Calculated properties

Sc3RuIn3Sn2 [P-62m] | r2SCAN meta-GGA | ΔE<sub>f</sub> -0.51 eV per atom